DFT results

With WC, we obtain for Zn substituting for Cu (site 3 of 3) in Pt6Cu5Al (space group C2/m) (1 in 15) an electronic density of states near the Fermi level (within about 0.4 eV) of 0.583 states/eV per atom. With r2SCAN+rVV10, we obtain for Ca₂Cu₄ZnGe₃ (space group P-4m2, #115) an electronic density of states near the Fermi level (within about 0.4 eV) of 0.382 states/eV per atom.